DFT results

According to r²SCAN, a Ga atom (bonded to 4 O; to 5 O without the defect; 3.25 Å from the defect) at an O vacancy (charge 0; the missing O was bonded to 1 In and 3 Ga; nearest metals Ga at 1.6 Å, Ga at 1.7 Å, Ga at 2.3 Å, In at 2.7 Å and Ga at 3.2 Å) in amorphous indium-gallium oxide (1:2 In:Ga) (remark: such values missed their lab check; a learned potential made the glass) has a C_Q(⁷¹Ga) of -15.0 MHz and an electric field gradient asymmetry parameter of 0.53.
According to LAK on r2SCAN geometries, a Ga atom (bonded to 4 O; 3.48 Å from the defect) at an O vacancy holding one H (charge +1; as H on metal; the missing O was bonded to 1 In and 2 Ga; nearest metals Ga at 1.6 Å, Ga at 2.0 Å, In at 2.5 Å, Ga at 3.3 Å and Ga at 3.6 Å) in amorphous indium-gallium oxide (1:5 In:Ga) (remark: such values missed their lab check; a learned potential made the glass) has a C_Q(⁷¹Ga) of -14.5 MHz.
At the HSE06 on r2SCAN geometries level, a Ga atom (bonded to 4 O at 1.82 to 1.88 Å) (the higher in coupling of 2 such) in amorphous Ga2O3 (defect-free, quenched sample 6) (remark: such values missed their lab check; a learned potential made the glass) shows a C_Q(⁷¹Ga) of 13.8 MHz.
At the HSE06 on r2SCAN geometries level, a Ga atom (bonded to 4 O at 1.80 to 1.93 Å) in amorphous Ga-Zn oxide (Ga:Zn = 5:1) (defect-free, quenched sample 6) (remark: such values missed their lab check; a learned potential made the glass) shows a C_Q(⁷¹Ga) of -24.8 MHz.
At the LAK on r2SCAN geometries level, a Ga atom (bonded to 5 O; 3.78 Å from the defect) at an O vacancy with one H 3.0 Å away (charge -1; as H on metal; the missing O was bonded to 2 Ga and 1 Zn; the metals nearest to the vacant site are Zn at 1.8 Å, In at 2.0 Å, In at 2.5 Å, Ga at 3.3 Å and Ga at 3.5 Å) in non-crystalline In–Ga–Zn oxide with [In]:[Ga]:[Zn] = 2:3:1 (remark: such values missed their lab check; a learned potential made the glass; metals trap two of the electrons, and in HSE06 such forms are almost never as stable as charge +1; includes a lasting rearrangement of the glass) shows a C_Q(⁷¹Ga) of -15.5 MHz.
At the HSE06 on r2SCAN geometries level, a Ga atom (with a share of the trapped electrons; neighbours O at 1.90, 1.90, 2.23 and 2.30 Å; nearest metal Ga at 2.62 Å; 1.48 Å from the defect) at an O vacancy (charge 0; the missing O was bonded to 2 Ga and 1 Zn; nearest metals Ga at 1.5 Å, Ga at 1.5 Å, Zn at 2.3 Å, Ga at 2.9 Å and Ga at 3.3 Å) in amorphous Ga-Zn oxide (Ga:Zn = 2:1) (remark: such values missed their lab check; a learned potential made the glass; the sign means little, as η is near 1) shows a C_Q(⁷¹Ga) of 26.4 MHz and an electric field gradient asymmetry parameter of 0.87.
At the LAK on r2SCAN geometries level, a Ga atom (bonded to 4 O; 3.32 Å from the defect) at interstitial H (charge -1; as a hydroxyl; nearest metals Ga at 2.4 Å, Ga at 2.7 Å, In at 2.8 Å, In at 3.0 Å and Ga at 3.1 Å) in non-crystalline In–Ga–Zn oxide with [In]:[Ga]:[Zn] = 1:4:1 (remark: such values missed their lab check; a learned potential made the glass; metals trap two of the electrons, and in HSE06 such forms are almost never as stable as charge +1; the sign means little, as η is near 1) shows a C_Q(⁷¹Ga) of -25.1 MHz.